Simulation summary

Crystal  Symmetry  System  Method  ΔE$_f$ [eV/atom]
Y6ZnCdN2  Pmma  2 + 2 superlattice  PBEsol  -0.82